Calculated properties

HSE gives Hf on Al's site next to a vacancy of Al in alpha-Al2O3 (R-3c) (charge +1, spin 3/2, about C1 symmetry, nucleus: O with 4 Al at 1.85 to 2.09 Å, 2.31 Å from the atom with the most spin) (remark: the ground state is unsure) a local p-channel spin population (PAW-sphere projection) of 0.118 electrons.
HSE gives N on O's site next to Si on Zr's site in monoclinic ZrO2 (P21/c) (charge +2, spin 1/2, on the O site with 3 Zr at a mean 2.09 Å, about C1 symmetry, nucleus: O with 3 Zr at 2.05 to 2.13 Å, 2.66 Å from the atom with the most spin) a local p-channel spin population (PAW-sphere projection) of 0.013 electrons.
HSE gives a Si–F defect pair (SiHf–FO) in ferroelectric orthorhombic HfO2 (charge 0, spin 1/2, on the O site with 3 Hf at a mean 2.10 Å, about C1 symmetry, nucleus: O with 1 Si at 1.69 Å and 2 Hf at 2.17 to 2.34 Å, 1.69 Å from the atom with the most spin) (remark: this charge is never the stable one; the electron may be partly the host's own) a local p-channel spin population (PAW-sphere projection) of 0.049 electrons.
HSE gives a Zn-on-Al substitution (ZnAl) in wurtzite AlN (charge 0, spin 1/2, about C3v symmetry, nucleus: N with 3 Al at 1.85 to 1.89 Å and 1 Zn at 1.97 Å, 3.3 Å from the atom with the most spin, mean of 3 alike) a local p-channel spin population (PAW-sphere projection) of 0.038 electrons.
HSE gives F on O's site next to Li on Ga's site in beta-Ga2O3 (C2/m) (charge 0, spin 1/2, on the Ga site with 4 O at a mean 1.84 Å and the O site with 3 Ga at a mean 1.91 Å, about C1 symmetry, nucleus: O with 3 Ga at 1.85 to 1.99 Å, 2.54 Å from the atom with the most spin) a local p-channel spin population (PAW-sphere projection) of 0.104 electrons.
HSE predicts that a Ta–C defect pair (TaHf–CO) in ordered Hf0.5Zr0.5O2 (Pc) (polar orthorhombic phase, Hf and Zr in alternate (001) planes, charge 0, spin 1/2, on the O site with 2 Hf and 1 Zr at a mean 2.11 Å, about C1 symmetry, nucleus: O with 2 Zr at 2.03 to 2.15 Å and 1 Hf at 2.12 Å, 2.91 Å from the atom with the most spin) (remark: this charge is never the stable one) has a local p-channel spin population (PAW-sphere projection) of 0.015 electrons.